{"compound": "monoclinic strontium metavanadate", "space_group": "#12", "method": "DFT-HSE06", "theoretical band gap [eV]": 4.0}
{"compound": "cubic Mg4CuAg3Sb4", "space_group": "#215", "method": "DFT-r2SCAN", "density of states within about 0.4 eV of the Fermi level [states/eV per atom]": 0.105, "shear modulus (Hill average) [GPa]": 26.48, "Young's modulus (Hill average) [GPa]": 70.26, "highest zone-centre vibration of the computed cell [cm⁻¹]": 201.0, "energy of mixing from MgAgSb and MgCuSb in the F-43m structure [meV/atom]": 2.781, "Poisson's ratio (Hill average)": 0.327}
{"compound": "trigonal ordered Ga0.5Al0.5N", "space_group": "#156", "system": "at 12 GPa", "method": "HSE06@PBE", "theoretical band gap [eV]": 4.7}
{"compound": "TiTa2C2", "space_group": "Immm", "method": "DFT-r2SCAN", "volume [Å³ per atom]": 13}